Simulation summary

tetragonal BaMg₂Pb₂ (P4/nmm) by DFT (r2SCAN) → r2SCAN plasma frequency 4.27 eV, electrical resistivity of a square nanowire 8 nm wide at room temperature (r2SCAN) 42.9 μΩ-cm, r2SCAN electron-phonon resistivity at 77 K in the Ziman approximation 5.15 μΩ-cm, Drude mean free time of electrons at room temperature from the r2SCAN functional 11.6 fs, phonon-limited temperature coefficient of resistivity α (r2SCAN, 300 K) 0.342 % per K, electrical resistivity anisotropy ratio (max/min) 28.70
Nd2NiSb4 (P-4m2) by DFT (r2SCAN) → r2SCAN plasma frequency 3.71 eV, electrical resistivity of a square nanowire 8 nm wide at room temperature (r2SCAN) 37.8 μΩ-cm, r2SCAN electron-phonon resistivity at 77 K in the Ziman approximation 6.21 μΩ-cm, Drude mean free time of electrons at room temperature from the r2SCAN functional 10.9 fs, phonon-limited temperature coefficient of resistivity α (r2SCAN, 300 K) 0.349 % per K, electrical resistivity anisotropy ratio (max/min) 9.90
B27-TiB by DFT (r2SCAN) → r2SCAN plasma frequency 4.48 eV, electrical resistivity of a square nanowire 8 nm wide at room temperature (r2SCAN) 14.8 μΩ-cm, r2SCAN electron-phonon resistivity at 77 K in the Ziman approximation 0.73 μΩ-cm, Drude mean free time of electrons at room temperature from the r2SCAN functional 15.5 fs, phonon-limited temperature coefficient of resistivity α (r2SCAN, 300 K) 0.467 % per K, electrical resistivity anisotropy ratio (max/min) 2.56
orthorhombic ThRe₂Si₂ (Imma) by DFT (r2SCAN) → r2SCAN plasma frequency 2.55 eV, electrical resistivity of a square nanowire 8 nm wide at room temperature (r2SCAN) 40.5 μΩ-cm, r2SCAN electron-phonon resistivity at 77 K in the Ziman approximation 8.40 μΩ-cm, Drude mean free time of electrons at room temperature from the r2SCAN functional 13.1 fs, temperature coefficient of the phonon-limited resistivity at room temperature 0.377 % per K, ρ_max/ρ_min over crystal directions in r2SCAN 3.73
rhombohedral InSb₂Te₄ (R-3m) by DFT (r2SCAN) → r2SCAN plasma frequency 2.54 eV, electrical resistivity of a square nanowire 8 nm wide at room temperature (r2SCAN) 251.1 μΩ-cm, r2SCAN electron-phonon resistivity at 77 K in the Ziman approximation 60.75 μΩ-cm, Drude mean free time of electrons at room temperature from the r2SCAN functional 2.9 fs, phonon-limited temperature coefficient of resistivity α (r2SCAN, 300 K) 0.338 % per K, ρ_max/ρ_min over crystal directions in r2SCAN 1.77
WMo (Cmmm) by DFT (r2SCAN) → r2SCAN plasma frequency 7.94 eV, electrical resistivity of a square nanowire 8 nm wide at room temperature (r2SCAN) 14.1 μΩ-cm, r2SCAN electron-phonon resistivity at 77 K in the Ziman approximation 0.62 μΩ-cm, Drude mean free time of electrons at room temperature from the r2SCAN functional 14.6 fs, phonon-limited temperature coefficient of resistivity α (r2SCAN, 300 K) 0.377 % per K, ρ_max/ρ_min over crystal directions in r2SCAN 1.01
orthorhombic TaRhSi (Pnma) by DFT (r2SCAN) → r2SCAN plasma frequency 1.75 eV, electrical resistivity of a square nanowire 8 nm wide at room temperature (r2SCAN) 96.4 μΩ-cm, r2SCAN electron-phonon resistivity at 77 K in the Ziman approximation 7.41 μΩ-cm, Drude mean free time of electrons at room temperature from the r2SCAN functional 28.8 fs, temperature coefficient of the phonon-limited resistivity at room temperature 0.379 % per K, ρ_max/ρ_min over crystal directions in r2SCAN 1.48
tetragonal Sc₂BC₂ (I4/mmm) by DFT (r2SCAN) → r2SCAN plasma frequency 3.86 eV, r2SCAN electron-phonon resistivity at 77 K in the Ziman approximation 0.92 μΩ-cm, Drude mean free time of electrons at room temperature from the r2SCAN functional 16.1 fs, temperature coefficient of the phonon-limited resistivity at room temperature 0.493 % per K, ρ_max/ρ_min over crystal directions in r2SCAN 2.47, ρph(300 K) along the best-conducting direction (r2SCAN) 12.26 μΩ-cm
Zr5N2 (C2/c) by DFT (r2SCAN) → r2SCAN plasma frequency 2.18 eV, electrical resistivity of a square nanowire 8 nm wide at room temperature (r2SCAN) 105.9 μΩ-cm, r2SCAN electron-phonon resistivity at 77 K in the Ziman approximation 12.41 μΩ-cm, electron momentum relaxation time at room temperature (Drude model) 10.6 fs, phonon-limited temperature coefficient of resistivity α (r2SCAN, 300 K) 0.389 % per K, ρ_max/ρ_min over crystal directions in r2SCAN 1.36
orthorhombic Li₄Sn₃ (Immm) by DFT (r2SCAN) → r2SCAN plasma frequency 6.09 eV, electrical resistivity of a square nanowire 8 nm wide at room temperature (r2SCAN) 14.7 μΩ-cm, ρph(77 K) from Ziman's resistivity formula 2.88 μΩ-cm, Drude mean free time of electrons at room temperature from the r2SCAN functional 8.3 fs, phonon-limited temperature coefficient of resistivity α (r2SCAN, 300 K) 0.358 % per K, ρ_max/ρ_min over crystal directions in r2SCAN 4.83
monoclinic Nd₅Mg₂ (C2/c) by DFT (r2SCAN) → r2SCAN plasma frequency 1.80 eV, electrical resistivity of a square nanowire 8 nm wide at room temperature (r2SCAN) 431.0 μΩ-cm, r2SCAN electron-phonon resistivity at 77 K in the Ziman approximation 94.64 μΩ-cm, Drude mean free time of electrons at room temperature from the r2SCAN functional 3.7 fs, phonon-limited temperature coefficient of resistivity α (r2SCAN, 300 K) 0.339 % per K, ρ_max/ρ_min over crystal directions in r2SCAN 1.40
orthorhombic TiIrSi (Pnma) by DFT (r2SCAN) → r2SCAN plasma frequency 2.52 eV, electrical resistivity of a square nanowire 8 nm wide at room temperature (r2SCAN) 140.9 μΩ-cm, r2SCAN electron-phonon resistivity at 77 K in the Ziman approximation 23.60 μΩ-cm, Drude mean free time of electrons at room temperature from the r2SCAN functional 4.9 fs, temperature coefficient of the phonon-limited resistivity at room temperature 0.370 % per K, ρ_max/ρ_min over crystal directions in r2SCAN 1.56
hexagonal TmCd₂ (P6/mmm) by DFT (r2SCAN) → r2SCAN plasma frequency 5.81 eV, electrical resistivity of a square nanowire 8 nm wide at room temperature (r2SCAN) 28.2 μΩ-cm, r2SCAN electron-phonon resistivity at 77 K in the Ziman approximation 5.35 μΩ-cm, electron momentum relaxation time at room temperature (Drude model) 6.22 fs, phonon-limited temperature coefficient of resistivity α (r2SCAN, 300 K) 0.339 % per K, ρ_max/ρ_min over crystal directions in r2SCAN 1.11
tetragonal Ta₃B₂ (P4/mbm) by the bands' velocities (r2SCAN, with PBEsol's spin-orbit correction) → r2SCAN plasma frequency 4.57 eV
tetragonal Nd₂NiAl₄Ge₂ (I4/mmm) by DFT (r2SCAN) → r2SCAN plasma frequency 3.77 eV, electrical resistivity of a square nanowire 8 nm wide at room temperature (r2SCAN) 33.4 μΩ-cm, r2SCAN electron-phonon resistivity at 77 K in the Ziman approximation 3.92 μΩ-cm, Drude mean free time of electrons at room temperature from the r2SCAN functional 12.9 fs, temperature coefficient of the phonon-limited resistivity at room temperature 0.368 % per K, ρ_max/ρ_min over crystal directions in r2SCAN 4.42
Ti2Ta3Mo4 (I4/mmm), spin-orbit: if heavy by the bands' velocities (r2SCAN, with PBEsol's spin-orbit correction) → r2SCAN plasma frequency 5.92 eV
orthorhombic HoIn₂ (Cmmm) by DFT (r2SCAN) → r2SCAN plasma frequency 4.53 eV, electrical resistivity of a square nanowire 8 nm wide at room temperature (r2SCAN) 34.1 μΩ-cm, ρph(77 K) from Ziman's resistivity formula 4.71 μΩ-cm, Drude mean free time of electrons at room temperature from the r2SCAN functional 10.5 fs, phonon-limited temperature coefficient of resistivity α (r2SCAN, 300 K) 0.344 % per K, ρ_max/ρ_min over crystal directions in r2SCAN 1.64
Ti₅Si₂C₃ MAX phase by DFT (r2SCAN) → r2SCAN plasma frequency 4.04 eV, electrical resistivity of a square nanowire 8 nm wide at room temperature (r2SCAN) 27.3 μΩ-cm, r2SCAN electron-phonon resistivity at 77 K in the Ziman approximation 2.08 μΩ-cm, Drude mean free time of electrons at room temperature from the r2SCAN functional 16.3 fs, phonon-limited temperature coefficient of resistivity α (r2SCAN, 300 K) 0.412 % per K, ρ_max/ρ_min over crystal directions in r2SCAN 3.20
orthorhombic Tb₂Ni₃Si₅ (Ibam) by DFT (r2SCAN) → r2SCAN plasma frequency 3.36 eV, electrical resistivity of a square nanowire 8 nm wide at room temperature (r2SCAN) 37.1 μΩ-cm, r2SCAN electron-phonon resistivity at 77 K in the Ziman approximation 2.63 μΩ-cm, Drude mean free time of electrons at room temperature from the r2SCAN functional 19.1 fs, phonon-limited temperature coefficient of resistivity α (r2SCAN, 300 K) 0.395 % per K, ρ_max/ρ_min over crystal directions in r2SCAN 1.87
RbPd5Sb3 (Cmcm) by DFT (r2SCAN) → r2SCAN plasma frequency 2.92 eV, electrical resistivity of a square nanowire 8 nm wide at room temperature (r2SCAN) 53.1 μΩ-cm, r2SCAN electron-phonon resistivity at 77 K in the Ziman approximation 9.54 μΩ-cm, Drude mean free time of electrons at room temperature from the r2SCAN functional 12.3 fs, phonon-limited temperature coefficient of resistivity α (r2SCAN, 300 K) 0.346 % per K, ρ_max/ρ_min over crystal directions in r2SCAN 1.80
monoclinic Zr₈O₃N₂ (C2/m) by DFT (r2SCAN) → r2SCAN plasma frequency 1.74 eV, electrical resistivity of a square nanowire 8 nm wide at room temperature (r2SCAN) 117.0 μΩ-cm, ρph(77 K) from Ziman's resistivity formula 13.20 μΩ-cm, Drude mean free time of electrons at room temperature from the r2SCAN functional 14.0 fs, phonon-limited temperature coefficient of resistivity α (r2SCAN, 300 K) 0.395 % per K, ρ_max/ρ_min over crystal directions in r2SCAN 1.85
monoclinic Ba₃Ag₃Zn (C2/m) by DFT (r2SCAN) → r2SCAN plasma frequency 2.36 eV, electrical resistivity of a square nanowire 8 nm wide at room temperature (r2SCAN) 88.3 μΩ-cm, r2SCAN electron-phonon resistivity at 77 K in the Ziman approximation 16.36 μΩ-cm, electron momentum relaxation time at room temperature (Drude model) 12.2 fs, phonon-limited temperature coefficient of resistivity α (r2SCAN, 300 K) 0.340 % per K, ρ_max/ρ_min over crystal directions in r2SCAN 1.88
orthorhombic ZrGa₂ (Cmmm) by DFT (r2SCAN) → r2SCAN plasma frequency 4.20 eV, electrical resistivity of a square nanowire 8 nm wide at room temperature (r2SCAN) 30.8 μΩ-cm, ρph(77 K) from Ziman's resistivity formula 3.22 μΩ-cm, Drude mean free time of electrons at room temperature from the r2SCAN functional 13.4 fs, phonon-limited temperature coefficient of resistivity α (r2SCAN, 300 K) 0.362 % per K, ρ_max/ρ_min over crystal directions in r2SCAN 1.74
tetragonal TaNbN (P4/nmm) by DFT (r2SCAN) → r2SCAN plasma frequency 5.44 eV, electrical resistivity of a square nanowire 8 nm wide at room temperature (r2SCAN) 25.6 μΩ-cm, r2SCAN electron-phonon resistivity at 77 K in the Ziman approximation 3.17 μΩ-cm, Drude mean free time of electrons at room temperature from the r2SCAN functional 7.2 fs, phonon-limited temperature coefficient of resistivity α (r2SCAN, 300 K) 0.384 % per K, ρ_max/ρ_min over crystal directions in r2SCAN 5.33